DFT results

| compound | space group | functional | volume [A^3/atom] |
|---|---|---|---|
| tetragonal iron cobaltite (Co$_2$FeO$_4$) | P4$_3$22, #95 | r2SCAN+U | 11 |